DFT results

r2SCAN gives a Ge dangling bond (backed by two Si and one Ge) with N in place of the Ge near the interface of SiO2 on relaxed Si0.5Ge0.5(001) (at a depth of 0.9 Å in the Si0.5Ge0.5 from interface 1) (remark: one site in one model; shallow levels aren't counted) a thermodynamically stable charge state for all Fermi levels in the Si0.5Ge0.5 gap of 0.00 e.